Calculated properties

| Formula | Space group | System | Method | Result |
|---|---|---|---|---|
| FePd3 | R-3m | - | PBEsol+DMFT | largest persistent d-electron local moment in the paramagnet 3.019 μ_B; maximum short-time (τ = 0) d-shell moment 3.123 μ_B |
| ReNi5 | Cmmm, No. 65 | - | PBEsol+DMFT | largest persistent d-electron local moment in the paramagnet 0.094 μ_B; maximum short-time (τ = 0) d-shell moment 1.054 μ_B; quasiparticle mass enhancement 1/Z 1.364 |
| Zn5NiO6 | C2/m, No. 12 | - | PBEsol+DMFT | largest persistent d-electron local moment in the paramagnet 1.886 μ_B; maximum short-time (τ = 0) d-shell moment 1.915 μ_B |
| Nb | Im-3m, No. 229 | -2% biaxial strain in the (001) plane | PBEsol+DMFT | largest persistent d-electron local moment in the paramagnet 0.140 μ_B; maximum short-time (τ = 0) d-shell moment 1.741 μ_B; quasiparticle mass enhancement 1/Z 1.119 |
| Ta4WV | P4/mmm, No. 123 | - | PBEsol+DMFT | largest persistent d-electron local moment in the paramagnet 0.500 μ_B; maximum short-time (τ = 0) d-shell moment 1.905 μ_B; quasiparticle mass enhancement 1/Z 1.146 |
| CoNi5 | P-62m | - | PBEsol+DMFT | largest persistent d-electron local moment in the paramagnet 1.270 μ_B; maximum short-time (τ = 0) d-shell moment 1.753 μ_B; quasiparticle mass enhancement 1/Z 2.464 |
| WC-type MoN | - | - | PBEsol+DMFT | largest persistent d-electron local moment in the paramagnet 0.089 μ_B; maximum short-time (τ = 0) d-shell moment 1.697 μ_B; quasiparticle mass enhancement 1/Z 1.113 |
| ZrTi2Pt3GeSi2 | Cm, No. 8 | - | PBEsol+DMFT | largest persistent d-electron local moment in the paramagnet 0.060 μ_B; maximum short-time (τ = 0) d-shell moment 1.570 μ_B |
| TiNb2TaC4 | Pmm2, No. 25 | - | PBEsol+DMFT | largest persistent d-electron local moment in the paramagnet 0.082 μ_B; maximum short-time (τ = 0) d-shell moment 1.653 μ_B; quasiparticle mass enhancement 1/Z 1.046 |
| Rh2In3 | P-3m1, No. 164 | -1.6% uniaxial strain along [0001] | PBEsol+DMFT | largest persistent d-electron local moment in the paramagnet 0.069 μ_B; maximum short-time (τ = 0) d-shell moment 1.130 μ_B; quasiparticle mass enhancement 1/Z 1.080 |
| Ba2CoGa | R3m, No. 160 | +1% uniaxial strain along [11-20], other dimensions held | PBEsol+DMFT | largest persistent d-electron local moment in the paramagnet 0.372 μ_B; maximum short-time (τ = 0) d-shell moment 1.451 μ_B; quasiparticle mass enhancement 1/Z 1.274 |
| Ca2CuO3 | Immm, No. 71 | - | PBEsol+DMFT | largest persistent d-electron local moment in the paramagnet 0.751 μ_B; maximum short-time (τ = 0) d-shell moment 0.906 μ_B |